Simulation summary

monoclinic SnK2Cl6 | DFT (LDA) | electron effective mass m* 0.70 m_e
ZnPbSSe (P3m1, no. 156), uniaxial ε_[1-100] = +1.5%, ε_⊥ = 0 | PBE+D3(BJ) (remark: doubtful: the gap is so narrow that the bands may be inverted) | electron effective mass m* 0.12 m_e
Ga2CdO4 (I-4, no. 82), at 4 GPa | DFT-r2SCAN | electron effective mass m* 0.28 m_e
InTl2SbS4 (P-42m, no. 111) | PW91 | electron effective mass m* 0.41 m_e